First-principles data

Task: estimate the PBEsol result for the (11-20) surface of ZnCaGe [P-6m2] (film 4.2 angstroms in thickness).
Answer: work function φ 3.34 eV